Computed values

When rhombohedral ErZrC$_{2}$ (space group R$\bar{3}$m) is calculated with DFT-PBEsol, the volume is 14 Å3/atom.
When tetragonal SrBaZr$_{2}$O$_{6}$ (space group P4/mmm) is calculated with DFT-PBEsol, the density is 5.818 g/cm3, the mean NN distance is 2.242 Å, the lattice parameter a is 4.157 Å, the lattice constant c is 8.313 Å and the average Zr-site bond length (6 nearest neighbors) is 2.079 Å.